We ran RPBE//r2SCAN+rVV10 on the etch step (*O)Si(OH)3 + H2O(g) + H2O(g) → *OH + H2O(g) + Si(OH)4(g) (H2O breaking the last Si-O back bond, with a second H2O as the proton's relay; once the site has reacted with 2 H2O) on hydroxylated α-cristobalite SiO2(101) with 4.9 single silanols per nm² (1.63 nm² cell) (remark: r2SCAN+rVV10 missed its lab check on barriers; a higher saddle may lie on the way; the saddle covers only a later part of the step) and found that its activation barrier (from the adsorbed state) is 2.85 eV and its transition-state energy (relative to the separated reactants) is 2.11 eV.

When the reaction AlCl3(g) → AlCl2* + Cl* (dissociative adsorption) at the two atoms of one dimer (bare Si and bare Si) on otherwise chlorine-terminated Si(001)-2×1 surface (2.36 nm² cell) is calculated with r2SCAN+rVV10 (remark: this method missed its lab check on barriers), the activation barrier (from the adsorbed state) is 0.13 eV, the transition-state energy (relative to the separated reactants) is -1.85 eV and the reverse barrier is 0.12 eV.